crystal; symmetry; case; functional; remark; result
Rb3CrH6; Fm-3m; neutral V_Cr, 40-atom supercell; TASK; -; "net spin moment of the cell 10 μB; largest spin moment on one atom 3.102 μB"
Ga4TeSeS2; -; Sb_Se in a sheet, 1 out of 4; r2SCAN+D4; doubtful; electron affinity 5.20 eV
MnRu2As; Fm-3m; -; PBEsol+DMFT; -; "largest lasting moment of a d shell in the paramagnet 3.495 μB; largest instantaneous moment of a d shell 3.663 μB"
Ca2Pt4ZnSn3; P-4m2; neutral V_Sn (5-fold site), 30-atom supercell; rev-vdW-DF2; -; density of states within about 0.4 eV of the Fermi level 0.495 states/eV per atom
Nb5W2Mo5; C2/m; Ta_Nb (next to 6 Mo, 6 Nb and 2 W), 1 out of 15; r2SCAN+SOC; doubtful: it includes the strain energy of another functional's geometry; substitution energy -0.11 eV
(101) Co2TlSe2 surface; I4/mmm; slab thickness = 10.9 Å; PBEsol; -; magnetic moment 0.00 μB/atom
TaW3S3Se5; Cm; -; BEEF-vdW; -; density of states within about 0.4 eV of the Fermi level 0.309 states/eV per atom
Ni2HfGe2; P4/nmm; neutral V_Ni (5-fold site), 40-atom supercell; r2SCAN; -; density of states within about 0.4 eV of the Fermi level 0.478 states/eV per atom
Ca2Pt2Ge; Fdd2; -; HSE06; -; computed band gap 0.00 eV
Ti4Ag3; I4/mmm; Hf_Ti (site 1 of 2), 1 out of 20; optB88-vdW; doubtful: it includes the strain energy of another functional's geometry; substitution energy 0.04 eV
(010) Sc2Ru3Al surface; Cmmm; slab thickness = 13.1 Å; r2SCAN; -; density of states within about 0.2 eV of the Fermi level 0.853 states/eV per atom
BaBiAgSSe2; Cmcm; -; HSE06; -; computed band gap 1.93 eV
Sn2HgBi2; P-1; (100) surface, 8.8 Å film; r2SCAN-L; doubtful: it includes the strain energy of another functional's geometry; surface energy 0.22 J/m2
In6P2AsSb3; Pmm2; neutral V_Sb (site 3 of 3), 24-site supercell, all Δμ = 0 relative to the elemental phases; LDA; doubtful: it includes the strain energy of another functional's geometry; formation energy 2.25 eV
CdHgSe2; P1; Al substituting for Hg (site 1 of 2), 1 in 8; PET-OMat-S+D3(BJ) (machine-learned potential); -; substitution energy -1.42 eV
Ga5Al3As2Sb6; Pm; neutral V_Al (next to 4 Sb), 32-atom supercell; HSE06; -; computed gap between filled and empty levels 0.000 eV
Sr3TaTi2O9; P-3m1; -; r2SCAN; -; "lattice constant a 5.589 Å; lattice constant c 6.855 Å"
Ba2TiRuO6; I4/mmm; neutral O_i, 30-atom supercell; HSE06; -; "net spin moment of the cell 6 μB; largest spin moment on one atom 1.247 μB"
Mg3ZnIn2; P4/mmm; neutral In vacancy, 24-atom cell, from the pure elements; MS-B86bl; doubtful: it includes the strain energy of another functional's geometry; formation energy 0.95 eV
Sr2La2MgIn3; R3m; -; HSE06; -; density of states within about 0.4 eV of the Fermi level 0.571 states/eV per atom
BaPtCu; P-6m2; Ni_Pt, 1 out of 8; r2SCAN; -; "lattice constant a 4.339 Å; lattice constant c 4.505 Å; mean distance from the doped site to its 3 nearest neighbours 2.420 Å; change in volume per atom -0.746 %"
Ba4Au3; P-1; -; HISS; -; computed band gap 0.00 eV
aluminum nitride; F-43m; Co_Al, 1 out of 27; PBEsol; -; computed gap between filled and empty levels 0.000 eV
Mn3Ga2Al2; -; slab cut parallel to the (100) plane, ~8 Å thick, indexed on the ordered crystal's axes, outermost Al replaced by In; PBEsol; -; "mean distance to the nearest neighbour 2.529 Å; height between the outermost atoms 7.101 Å; distance from a replaced site to the nearest atom of the rest of the film 2.714 Å"